DFT results

When Br on Si's site in FeSi-type RuSi (P213) is calculated with DD-RSH-CAM (remark: this charge state isn't settled), the nearest-neighbor Br-Ru distance (charge state -1) is 2.37 Å and the Br dopant offset from the lattice site at q = -1 is 0.14 Å.